crystal, symmetry, case, method, ΔE_f [eV]
trigonal Se1 Te2 Zn3, No. 156, "neutral vacancy on the Te sublattice (site 3 of 4), 36-atom supercell, referenced to the pure elements", GGA-PBEsol, 3.0
tetragonal Ba2 Ca1 O6 W1, No. 87, "neutral F interstitial, 30-atom supercell, referenced to the pure elements", GGA-PBEsol, -0.6
InGa2Al3N6, P3m1, "neutral Ga vacancy (site 2 of 2), 36-atom cell, from the pure elements", GGA-PBEsol, 7.3
pyrochlore In2Ge2O7, -, "neutral vacancy on the In sublattice, 44-atom supercell, referenced to the pure elements", DFT-LDA, 8.6